With RPBE//r2SCAN+rVV10, we obtain for the etch step Cl2(g) → Cl (held as an anion, near the surface but with no covalent bond to it) + Cl (on the site's own Si and its neighbour Ge), with the surface's Si-Ge parted (the first reaction of Cl2 near the Si-Si back bond of (*Ge)(*GeCl)(*Si)SiCl) on Cl-terminated Si0.5Ge0.5(100)-(2×1) surface with one Cl per dimer atom (cell area 1.22 nm²) (remark: not checked against measurements; one random arrangement of the alloy) an E_ads before reaction (negative = bound) of 0.12 eV and a ΔE_rxn (separated reactants → product) of 0.70 eV.

Calculations on the etch step (*Si)2(*SiCl)Si• + CH3Cl(g) → (*Si)2(*SiCl)SiCl + CH3(g) (the dangling bond taking Cl from CH3Cl) on Si(100)-(2×1) passivated with one Cl per dimer atom (two per dimer) (cell area 1.18 nm²) with HSE06-D3(BJ)//r2SCAN+rVV10 with a ωB97M-V cluster correction (remark: not checked against measurements) yield an E_ads before reaction (negative = bound) of -0.29 eV, an energy of reaction between the separated reactants and the separated products of -0.51 eV, an energy of the adsorbed products relative to the separated reactants, before desorption of -0.62 eV and a ΔE_des of the gaseous product of 0.11 eV.

With RPBE//r2SCAN+rVV10, we obtain for the reaction N-Hf(NH2)(NMe2)2* + NH3 → N-Hf(NH2)2(NMe2)* + HNMe2 (co-reactant's ligand exchange; following N-H* + Hf(NMe2)4 → N-Hf(NMe2)3* + HNMe2 and then N-Hf(NMe2)3* + NH3 → N-Hf(NH2)(NMe2)2* + HNMe2; the grafted Hf is bonded to one NH and one NH2 of the surface) on (0001) surface of β-Si3N4 covered by 6.0 NH2 and 6.0 NH per nm² (surface supercell of 1.50 nm²) (remark: not checked against measurements) an E_ads before reaction (negative = bound) of -0.21 eV, an E(separated products) − E(separated reactants) of -0.32 eV, a reaction energy ΔE, separated reactants → separated products, at the most favorable site found of -0.04 eV, an E(adsorbed products) − E(separated reactants), before desorption of 0.19 eV and an energy of desorption of the gaseous product of -0.51 eV.

With rev-vdW-DF2//r2SCAN+rVV10, we obtain for the reaction O-H* + SiMe3(OEt) → O-SiMe2(OEt)* + CH4 (first ligand exchange) on amorphous SiO2 surface with an OH density of 4.1 nm⁻² (surface supercell of 1.45 nm²) (remark: not checked against measurements; one patch of a glass that a learned potential made) an E_ads before reaction (negative = bound) of -1.04 eV, an E(separated products) − E(separated reactants) of -1.59 eV, a reaction energy ΔE, separated reactants → separated products, at the most favorable site found of -2.09 eV, an E(adsorbed products) − E(separated reactants), before desorption of -1.70 eV and an energy of desorption of the gaseous product of 0.12 eV.